First-principles data

Ba2SrAu3Zn6Ga3 (space group No. 42); HSE (remark: doubtful: it includes the strain energy of another functional's geometry); ΔH_mix relative to BaAuZn2Ga (I4mm) and SrAuZn2Ga (I4mm): 0.421 meV/atom